ZrRuI6 [P31m], neutral Ru self-interstitial, 24-atom cell, from the pure elements | r2SCAN+rVV10 | E_form 2.5 eV
(110) Zr5RuCo4 surface [P4/mmm], 4.5 Å film | PBEsol+SOC | WF 3.8 eV
Zr6RuTe2 [P31m], Cl substituting for Te, 1 in 6 | rev-vdW-DF2 (remark: doubtful: it includes the strain energy of another functional's geometry) | energy of substitution 1.1 eV
Cs2Br2Cl3F [P3m1] | HSE06 hybrid DFT | alloy formation enthalpy from the P63/mmc parent compounds CsBrF2 and CsBrCl2 13.18 meV/atom
Zr3Ir2RhAl3 [P-62m] | r2SCAN meta-GGA | cell parameter a 7.068 Å | length of lattice vector c 3.593 Å | density 8.995 g/cm^3 | nearest-neighbor distance averaged over all atoms 2.652 Å | closest atom–atom distance 2.530 Å
CoNb3S6 [P6_322], Sb-for-Nb substitution (site 1 of 2), 1 in 12 | GGA-PBEsol | density of states N(E) averaged over approximately EF ± 0.4 eV 0.520 states/eV per atom
Ti3W4 [R-3m] | BEEF-vdW | density of states N(E) averaged over approximately EF ± 0.2 eV 1.141 states/eV per atom
Ti6Al2O, (0001)-oriented slab, about 9 Å thick (on the ordered crystal's own axes) | GGA-PBEsol | cell parameter a 5.738 Å | nearest-neighbor distance averaged over all atoms 2.228 Å | distance between the outermost atomic planes 7.147 Å
RuAl2 [I4/mmm], Sb-for-Ru substitution, 1 in 9 | WC (remark: doubtful: the moment doesn't fit the electron count, so bands are partly filled on this k-mesh) | total magnetization of the cell 0.882 Bohr magnetons | maximum site-projected spin moment 0.161 Bohr magnetons
Ba5Nb4O15 [P-3m1], Mn substituting for Nb (3-fold site), 1 in 4 | SCAN (remark: doubtful: it includes the strain energy of another functional's geometry) | energy of substitution 5.6 eV
CoPdPt2Se6 [R-3] | rVV10 | density of states N(E) averaged over approximately EF ± 0.4 eV 0.452 states/eV per atom
CsRbHg3Sn2S8 [P1] | MACE-MPA-0 (machine-learned potential) (remark: doubtful: it relaxed to a cell whose proportions differ from the given one's by over 8%) | compression modulus 8 GPa
Zr5Ta3Co2Ni2 [Cm] | MACE-MPA-0 (machine-learned potential) | isotropic aggregate VS 2.097 km s⁻¹ | ΘD (elastic) 272.1 K
Ba2AgSbO6 [I4/m], neutral O vacancy (5-fold site), 50-atom cell, from the pure elements | GGA-PBEsol | E_form 1.4 eV
MgNi2In [P4/mmm], neutral Ni vacancy, 32-atom cell | r2SCAN-L | density of states N(E) averaged over approximately EF ± 0.4 eV 0.537 states/eV per atom
Mn5Fe [P1] | OFR2 | density of states N(E) averaged over approximately EF ± 0.4 eV 1.316 states/eV per atom
Rh4Pt [I4/m], (001) surface, 7.6 Å film | HSE06 hybrid DFT | WF 5.4 eV
(100) CsCdAs surface [P4/nmm], 6.9 Å film | r2SCAN meta-GGA | γ_surf 0.4 J m-2
Ba2CuTeO6 [I4/mmm], Se-for-Te substitution, 1 in 4 | r2SCAN+D3(BJ) | energy of substitution 2.7 eV
Ca3SnF2 [Cmcm], Na-for-Ca substitution (4-fold site), 1 in 12 | GAM (remark: doubtful: it includes the strain energy of another functional's geometry) | energy of substitution 0.9 eV
(101) Ti2Ni surface [I4/mcm], 13.2 Å film | GGA-PBEsol | calculated energy gap 0.0 eV
Ca4Zn3Cu3Al2 [Pm] | HSEsol (remark: doubtful) | alloy formation enthalpy from the P63/mmc parent compounds Ca2Zn3Al and Ca2Cu3Al -1.523 meV/atom
RhNi3Se8 [P-3m1] | HSE06 hybrid DFT (remark: doubtful: it includes the strain energy of another functional's geometry) | E_f -0.4 eV per atom
(11-20) Ir2BiO6 surface [P-31m], 7.9 Å film | GGA-PBEsol (remark: not the ground state) | calculated energy gap 0.0 eV